With r2SCAN, we obtain for YReMn [Imma] a largest atomic magnetic moment of 3.26 μB, a magnetization of 0.00 T, an unsigned degree of spin polarisation at E_F of 0.0 % and a ferromagnetic stabilization energy relative to the lowest competing magnetic order of -223 meV per magnetic atom.
With r²SCAN+U, we obtain for Ta3MnO6 [Immm] (remark: the magnetic order is undecided) a largest atomic magnetic moment of 4.32 μB, a magnetization of 0.00 T, an unsigned degree of spin polarisation at E_F of 0.0 % and a ferromagnetic stabilization energy relative to the lowest competing magnetic order of -4 meV per magnetic atom.
Calculations on Cu3Rb2O4 [R-3m] with r2SCAN (remark: the magnetic order is undecided) yield a largest atomic magnetic moment of 0.57 μB, a magnetization of 0.23 T and a ferromagnetic stabilization energy relative to the lowest competing magnetic order of 0.0 meV per magnetic atom.
Calculations on RbKFe2O4 [P21] with r2SCAN yield a largest atomic magnetic moment of 3.49 μB, a magnetization of 0.00 T and a ferromagnetic stabilization energy relative to the lowest competing magnetic order of -457 meV per magnetic atom.
Calculations on LaSi [Cmcm] with r2SCAN (remark: the magnetic order is undecided) yield a largest atomic magnetic moment of 0.07 μB, a magnetization of 0.03 T, an unsigned degree of spin polarisation at E_F of 0.0 % and a ferromagnetic stabilization energy relative to the lowest competing magnetic order of 1 meV per magnetic atom.
With PBE, we obtain for FeNiGa [P63/mmc] a largest atomic magnetic moment of 2.49 μB, a magnetization of 0.83 T, an unsigned degree of spin polarisation at E_F of 58 % and a ferromagnetic stabilization energy relative to the lowest competing magnetic order of 26 meV per magnetic atom.
Calculations on Fe2CsCl7 [P21] with PBE yield a largest atomic magnetic moment of 3.57 μB, a magnetization of 0.00 T and a ferromagnetic stabilization energy relative to the lowest competing magnetic order of -57 meV per magnetic atom.
Calculations on tetragonal W2GdNaO8 [I-4] with r²SCAN+U (remark: the magnetic order is undecided) yield a largest atomic magnetic moment of 6.90 μB, a magnetization of 0.53 T and a ferromagnetic stabilization energy relative to the lowest competing magnetic order of 0.0 meV per magnetic atom.
With PBE, we obtain for VAlO3 [C2/m] a largest atomic magnetic moment of 1.49 μB, a magnetization of 0.44 T, an unsigned degree of spin polarisation at E_F of 100 % and a ferromagnetic stabilization energy relative to the lowest competing magnetic order of 0.0 meV per magnetic atom.
With r2SCAN, we obtain for CuMn2KAs2 [I4/mmm] a largest atomic magnetic moment of 4.04 μB, a magnetization of 0.00 T and a ferromagnetic stabilization energy relative to the lowest competing magnetic order of -388 meV per magnetic atom.
Calculations on MoV2O6 [P42/mnm] with r²SCAN+U yield a largest atomic magnetic moment of 1.13 μB, a magnetization of 0.50 T, an unsigned degree of spin polarisation at E_F of 100 % and a ferromagnetic stabilization energy relative to the lowest competing magnetic order of 15 meV per magnetic atom.
With r2SCAN, we obtain for Mn3CN [I4mm] a largest atomic magnetic moment of 3.20 μB, a magnetization of 0.00 T, an unsigned degree of spin polarisation at E_F of 0.0 % and a ferromagnetic stabilization energy relative to the lowest competing magnetic order of -175 meV per magnetic atom.
With PBE, we obtain for TiCs3Cl4F2 [I4/mmm] a largest atomic magnetic moment of 0.63 μB, a magnetization of 0.00 T and a ferromagnetic stabilization energy relative to the lowest competing magnetic order of -1 meV per magnetic atom.
With r2SCAN, we obtain for NiFeC4N4 [Cmmm] (remark: the magnetic order is undecided) a largest atomic magnetic moment of 1.67 μB, a magnetization of 0.14 T and a ferromagnetic stabilization energy relative to the lowest competing magnetic order of 0.0 meV per magnetic atom.
With r2SCAN, we obtain for RhEuC2 [Amm2] (remark: the magnetic order is undecided) a largest atomic magnetic moment of 6.56 μB, a magnetization of 0.00 T, an unsigned degree of spin polarisation at E_F of 0.0 % and a ferromagnetic stabilization energy relative to the lowest competing magnetic order of -3 meV per magnetic atom.
With r2SCAN, we obtain for Cs2Li3CrO4 [Ibam] a largest atomic magnetic moment of 1.97 μB, a magnetization of 0.00 T and a ferromagnetic stabilization energy relative to the lowest competing magnetic order of -264.9 meV per magnetic atom.
With r²SCAN+rVV10, we obtain for OsNaF6 [R-3] a largest atomic magnetic moment of 1.42 μB, a magnetization of 0.00 T and a ferromagnetic stabilization energy relative to the lowest competing magnetic order of -1 meV per magnetic atom.
Calculations on MnZnCs2F6 [Fm-3m] with r2SCAN yield a largest atomic magnetic moment of 4.30 μB, a magnetization of 0.00 T and a ferromagnetic stabilization energy relative to the lowest competing magnetic order of -3 meV per magnetic atom.
Calculations on TiFe2NiO6 [R3] with r2SCAN yield a largest atomic magnetic moment of 3.82 μB, a magnetization of 0.93 T and a ferromagnetic stabilization energy relative to the lowest competing magnetic order of -106 meV per magnetic atom.
Calculations on Cr2H2F3 [C2/c] with r2SCAN yield a largest atomic magnetic moment of 2.56 μB, a magnetization of 0.00 T, an unsigned degree of spin polarisation at E_F of 0.0 % and a ferromagnetic stabilization energy relative to the lowest competing magnetic order of -42 meV per magnetic atom.
In experiments on VCsBr3 (P63/mmc), the ordered moment is 1.87 μB (CsNiCl3 type, for V, neutron diffraction). Calculations on VCsBr3 [P63/mmc] with r²SCAN+U yield a largest atomic magnetic moment of 2.56 μB, a magnetization of 0.00 T and a ferromagnetic stabilization energy relative to the lowest competing magnetic order of -78 meV per magnetic atom.
With HSE06, we obtain for MnCaN2 [R-3m] a largest atomic magnetic moment of 2.94 μB, a magnetization of 0.00 T and a ferromagnetic stabilization energy relative to the lowest competing magnetic order of -4 meV per magnetic atom.
Calculations on GeV5O12 [Cmmm] with r2SCAN yield a largest atomic magnetic moment of 0.84 μB, a magnetization of 0.00 T and a ferromagnetic stabilization energy relative to the lowest competing magnetic order of -6 meV per magnetic atom.
Calculations on CrCo2LiO4 [C2/m] with r²SCAN+U yield a largest atomic magnetic moment of 2.59 μB, a magnetization of 1.43 T and a ferromagnetic stabilization energy relative to the lowest competing magnetic order of 7 meV per magnetic atom.